DFT results

Formula & Symmetry & System & Functional & Remark & E$_{f}$ [eV per atom] \\
\hline
V2Cr3 & I4/mmm & - & LAK & doubtful: it includes the strain energy of another functional's geometry & 0.3 \\
Mo$_{3}$Zr & No. 225 & - & PET-OMat-S (machine-learned potential) & - & 0.0 \\
O$_{12}$Sr$_{4}$TlV$_{3}$ & No. 139 & - & PBE+U & - & -2.6 \\
LiMg$_{2}$Ni & No. 225 & - & HSE06 & - & -0.1 \\
CaSeO$_{3}$ (calcium selenite) & No. 14 & - & r2SCAN & doubtful: it includes the strain energy of another functional's geometry & -2.1 \\
BiNb$_{2}$S$_{6}$ & No. 12 & - & r2SCAN & - & -0.8 \\
BaO$_{7}$Ti$_{2}$Zr & No. 5 & - & SCAN+rVV10 & - & -3.5 \\
CrHfNaTe$_{4}$ & No. 8 & ferromagnetic order & r2SCAN+rVV10 & doubtful: it includes the strain energy of another functional's geometry & -0.8 \\